Calculated properties

(101) surface of α-cristobalite SiO2 with 4.9 Q³ silanols/nm², band of the Si-O stretch of OH bonded to Si (mixed with the bend of OH bonded to Si; motion of the slab's own bonds; the lower in wavenumber of 2 such; 2 modes per cell) at the reacting site before the step B-O-H* + Hf(NMe2)4 → B-O-Hf(NMe2)3* + HNMe2 (earlier: BCl3 binds at O-H and loses Cl as HCl, then H2O replaces the grafted group's Cl with OH, releasing HCl (twice)), lateral cell size 1.6 nm²; rev-vdW-DF2; mean length of the stretching bonds 1.633 Å
β-Si3N4(0001) covered with NH2 (6.0 nm⁻²) and NH (6.0 nm⁻²), band of the C-C stretch of CH bonded to two C (mixed with the Si-C stretch of C bonded to two C and Si; bend of CH bonded to two C; the 3rd highest in wavenumber of 3 such; one mode per cell) at the reacting site after the step N-H* + SiPh(OMe)3 → N-SiPh(OMe)2* + MeOH, lateral cell size 1.5 nm²; rev-vdW-DF2 (remark: the product may have lower forms); mean length of the stretching bonds 1.404 Å